DFT results

Within DFT-r2SCAN, Fe3Co (space group Imma) is found to have a reflectance (450 nm) of 51 %, a reflectance (550 nm) of 53 %, a reflectance (633 nm) of 55 % and a reflectance (650 nm) of 56 %.